Computed values

C13H8BrNO3S (space group P-1, no. 2)
functional: r²SCAN+rVV10
volume: 11.1 Å3/atom

Pd4CaSr (space group F-43m, no. 216)
functional: r2SCAN
volume: 19.5 Å3/atom

AuPdMg6 (space group I4/mmm, no. 139)
functional: r2SCAN
volume: 19.2 Å3/atom

HfCu2S3 (space group C2/m, no. 12)
functional: r2SCAN
volume: 18.6 Å3/atom